crystal & space group & case & functional & result & lab value \\
\hline
orthorhombic vanadium monoxide & Pbcm & transition: Néel & HSE06 fit to orders & mean-field Néel temperature T_N from HSE06 energy mapping 1710 K; Weiss temperature θ from exchange constants fitted to HSE06 spin-configuration energies -2679 K; spin-wave bandwidth (HSE06, total-energy mapping) 341 meV; magnon velocity from HSE06 energy mapping 60.7 km s⁻¹ & - \\
tetragonal HfO$_{4}$Zn$_{2}$ & P4$_{1}$22 & - & r2SCAN meta-GGA & heat of formation -2.49 eV per atom & - \\
SrCdAlF7 & Pbca & - & r2SCAN+rVV10 & V/N 12.3 Å³ per atom & - \\
tetragonal GeO$_{6}$V$_{2}$ & P4$_{2}$/mnm & - & r2SCAN+U & heat of formation -2.28 eV per atom & - \\
rhombohedral boron sulfide & R3 & - & r2SCAN meta-GGA & heat of formation -0.47 eV per atom & B2S3 (phase not stated): formation enthalpy = -238 kJ/mol (298 K) \\
orthorhombic CoMn$_{2}$Y & Cmcm & - & r2SCAN meta-GGA & V/N 18.8 Å³ per atom & - \\
trigonal silver indium sulfide & P3m1 & - & r2SCAN meta-GGA & density ρ 5.49 g/cm³; E$_{compound}$ − E$_{competing}$ phases 30 meV per atom; energy of cohesion 3.34 eV per atom & AgInS2 (chalcopyrite, I-42d): density = 5 g/cm³ (X-ray) \\
ScNi & Cmcm & - & r2SCAN meta-GGA & density ρ 5.28 g/cm³; energy of cohesion 4.78 eV per atom; N(E$_{F}$) 0.724 per eV per atom & - \\
MnFeB & C2/m & (101) surface & r2SCAN meta-GGA & specific surface energy 2.37 J/m2 & - \\
tetragonal Co$_{3}$Ni$_{4}$V & I4/mmm & - & r2SCAN meta-GGA & magnetization M 0.69 Bohr magnetons per atom & - \\
trigonal Fe$_{3}$Sc$_{2}$Sn & P$\bar{3}$m1 & no spin & r2SCAN meta-GGA & density ρ 6.88 g/cm³; energy of cohesion 3.76 eV per atom; N(E$_{F}$) 1.56 per eV per atom & - \\
tetragonal Ba$_{2}$MoN$_{2}$ & I4/m & - & r2SCAN meta-GGA & density ρ 5.67 g/cm³; E$_{compound}$ − E$_{competing}$ phases 232 meV per atom; energy of cohesion 4.49 eV per atom; N(E$_{F}$) 0.25 per eV per atom & - \\
monoclinic AlCu$_{5}$Si & C2/m & - & r2SCAN meta-GGA & heat of formation -0.10 eV per atom & - \\
cubic F$_{6}$PdTi & Fm$\bar{3}$m & (111)-oriented surface & r2SCAN meta-GGA & specific surface energy 0.42 J/m2 & - \\
tetragonal Ra$_{2}$Sb & I4/mmm & - & r2SCAN+rVV10 & V/N 47.0 Å³ per atom & - \\
orthorhombic GeMg$_{2}$Sr & Cmcm & - & r2SCAN meta-GGA & V/N 25.4 Å³ per atom & - \\
PbRhO3 & Fd-3m & - & r2SCAN meta-GGA & heat of formation -1.00 eV per atom & - \\
tetragonal LaNi$_{5}$O$_{20}$Sr$_{9}$ & I4 & double counting: following, kelvin: 600 & r2SCAN+DMFT at 600 K, paramagnetic & E$_{g}$ (DMFT, paramagnetic) 0.0 eV; ratio of the DMFT effective mass to the band mass 1.39; DMFT-calculated electronic heat capacity coefficient per f.u. 12.1 mJ/(mol K²); largest long-lived local moment along one axis in paramagnetic DMFT 0.15 μ_B; max. local √⟨m_z²⟩ (DMFT) 1.19 μ_B & - \\
triclinic Ge$_{3}$Ni & P$\bar{1}$ & - & r2SCAN meta-GGA & V/N 18.2 Å³ per atom & - \\
orthorhombic Ba$_{2}$MoO$_{4}$ & Pnma & - & r2SCAN meta-GGA & heat of formation -2.54 eV per atom & - \\
monoclinic lithium hexafluoroaluminate & C2/m & - & r2SCAN0 & calculated minimum direct band gap 12.18 eV; density ρ 2.89 g/cm³; E$_{compound}$ − E$_{competing}$ phases 48 meV per atom & - \\
perovskite neodymium chromite & - & (121)-oriented surface & r2SCAN+U & specific surface energy 1.60 J/m2 & - \\
NaI & P63/mmc & - & r2SCAN meta-GGA & shear modulus 10 GPa; Young's modulus E 24 GPa & NaI (Fm-3m): shear modulus = 8.4 GPa, Young's modulus = 22 GPa \\
tetragonal KMoNbO$_{6}$ & P4bm & - & DFT (PBEsol) & heat of formation -2.31 eV per atom & - \\